DFT results

| formula | space group | system | functional | substitution energy E_sub [eV] |
|---|---|---|---|---|
| Nb₂Ge | I4/mcm, no. 140 | point defect Ti_Nb, 1 in 16 | HSE06 | -0.3 |